formula, case, method, remark, result
an O vacancy with added H near the interface of amorphous Al2O3 on amorphous InGaZnO4, 0.4 Å into the amorphous Al2O3 from interface 2, r2SCAN meta-GGA, one site in one model; a metastable level in HSE06; the passivant doesn't stay bonded at the defect; includes a wider rearrangement of the stack; the same calculation in HSE06 missed its lab check, (+2/+1) charge transition level above the a-InGaZnO₄ VBM 1.30 eV
a-SiO₂/a-InGaZnO₄ interface with a nearby oxygen vacancy, "site with 1 In, 1 Si and 1 Zn neighbors in amorphous InGaZnO₄, 0.7 Å away from interface 2", r2SCAN meta-GGA, one site in one model; a metastable level in HSE06; the glass itself may hold the carrier; the same calculation in HSE06 missed its lab check, (+1/0) charge transition level above the a-InGaZnO₄ VBM 0.78 eV